Within HSE06+D3(BJ), Cu2SbAsS8 in C2 is found to have a formation enthalpy of 0.0 eV per atom.
Au5Y in P4/mmm was studied in MS2, where its formation enthalpy equals -0.4 eV per atom.
TaMo2TiSi4 in Pmm2 was studied in DFT (r2SCAN), where its formation enthalpy equals -0.3 eV per atom.
SnZnRhRu in F-43m was studied in hybrid DFT (HSE06), where its formation enthalpy equals -0.5 eV per atom.
RbAgPo in P4/nmm was studied in SOGGA, where its formation enthalpy equals -0.4 eV per atom.
GaZn2Au6Hf3 in Immm was studied in DFT (PBEsol), where its formation enthalpy equals -0.5 eV per atom.
Within DFT (LDA), Ru3V2 in I4/mmm is found to have a formation enthalpy of -0.1 eV per atom.
W2Nb3TaC3 in P3m1 was studied in DFT (PBEsol), where its formation enthalpy equals -0.4 eV per atom.
Cd3HgS2Se2 in R3m was studied in DFT (r2SCAN), where its formation enthalpy equals -0.5 eV per atom.
Within DFT (r2SCAN), Bi2Cd2Ra in P-3m1 is found to have a formation enthalpy of -0.5 eV per atom.
InCo2Y2 in Immm was studied in r2SCAN+rVV10, where its formation enthalpy equals -0.3 eV per atom.
Within hybrid DFT (HSE06), CsAsSTe in R3m is found to have a formation enthalpy of -0.4 eV per atom.
Within TM, MgTiIrGa in F-43m is found to have a formation enthalpy of -0.6 eV per atom.
Within r2SCAN+D4, CdLiAgO2 in P3m1 (remark: doubtful: it includes the strain energy of another functional's geometry) is found to have a formation enthalpy of -1.0 eV per atom.
Within MACE-MPA-0 (machine-learned potential), CoAgInSe3 in Cm (remark: not the ground state) is found to have a formation enthalpy of -0.3 eV per atom.
Within DFT (PBEsol), In3Al2P2As3 in R3m is found to have a formation enthalpy of -0.3 eV per atom.
Within SevenNet-0 (machine-learned potential), Zn3Mg2S4Te in R3m is found to have a formation enthalpy of -0.9 eV per atom.
Nb2CSb MAX phase was studied in AM05, where its formation enthalpy equals -0.5 eV per atom.
AlPtTi6 in Pm-3 was studied in DFT (PBEsol), where its formation enthalpy equals -0.5 eV per atom.
Within r2SCAN+D3(BJ), Sn2S3Se in Pmn21 is found to have a formation enthalpy of -0.6 eV per atom.
Within rVV10, Sn2FeNi9 in Immm (remark: doubtful: it includes the strain energy of another functional's geometry) is found to have a formation enthalpy of -0.1 eV per atom.
Experiment gives HfSi (Pnma) a formation enthalpy of -34 kcal/mol (298 K, listed as formation energy). FeB-type HfSi was studied in r2SCAN+SOC, where its formation enthalpy equals -0.9 eV per atom.
Cu2RuW in Amm2 was studied in hybrid DFT (HSE06), where its formation enthalpy equals 0.3 eV per atom.
VW2TaP4 in P-6m2 was studied in hybrid DFT (HSE06) (remark: doubtful: it includes the strain energy of another functional's geometry), where its formation enthalpy equals -0.7 eV per atom.
Within PET-MAD-S 1.6 (machine-learned potential), TlBa2NaI6 in R3 is found to have a formation enthalpy of -1.8 eV per atom.
HgZn2SeTe2 in Cm was studied in DFT (r2SCAN), where its formation enthalpy equals -0.5 eV per atom.
SnSrNa2Br6 in R3 was studied in hybrid DFT (HSE06), where its formation enthalpy equals -1.7 eV per atom.
Within optPBE-vdW, Y2AlAg in Fm-3m is found to have a formation enthalpy of -0.4 eV per atom.
Ba3GeSe5 in I4/mcm was studied in DFT (PBEsol), where its formation enthalpy equals -1.5 eV per atom.
Within DFT (r2SCAN), Cu2Na in Fd-3m is found to have a formation enthalpy of 0.1 eV per atom.
Within r2SCAN+SOC, LaPtGa3 in I4mm is found to have a formation enthalpy of -0.9 eV per atom.
PdSr3Ba in I4mm was studied in DFT (PBEsol), where its formation enthalpy equals -0.3 eV per atom.